| compound | symmetry | method | remark | result |
|---|---|---|---|---|
| CdMg2O3 | Cc | r2SCAN | signs depend on the cell's orientation | second-order non-linear optical coefficient d33 5.89 pm/V; second-order non-linear optical coefficient d12 2.49 pm/V; second-order non-linear optical coefficient d11 -2.28 pm/V; second-order non-linear optical coefficient d32 -1.06 pm/V; second-order non-linear optical coefficient d31 -1.03 pm/V; second-order non-linear optical coefficient d13 0.09 pm/V |
| MoW2Se6 | P3m1 | r2SCAN | signs depend on the cell's orientation | second-order non-linear optical coefficient d22 1.75 pm/V; second-order non-linear optical coefficient d33 0.94 pm/V; second-order non-linear optical coefficient d31 -0.75 pm/V |